Calculated properties

## GaAlS₃ in Cm, monoclinic
MACE-MPA-0 (machine-learned potential) results
bulk modulus: 73 GPa

## ordered AlP₀.₅Sb₀.₅ in R3m, rhombohedral, biaxial ε∥ = -1%, (0001) plane
PBEsol results
strain normal to the (0001) plane: 0.538 %

## RuGe in Pm-3m, cubic
LDA results
volume: 13.2 Å³ per atom

## Pb₂Zn₅S₆Se in R3m, rhombohedral
PBEsol results
remark: doubtful: it includes the strain energy of another functional's geometry
energy of formation: -0.60 eV per atom